Formula	Symmetry	System	Functional	Result
In₄Ga₄P₃As₅	#156	Be substituting for Ga (Be_{Ga}) (site 3 of 4), 1-in-12 replacement	r2SCAN+SOC	substitution energy 0.78 eV
AlB2-type VB₂	#191	Hf substituting for vanadium (Hf_{V}), 1-in-8 replacement	DFT-HSE06	density of states within about 0.4 eV of the Fermi level 0.290 states/eV per atom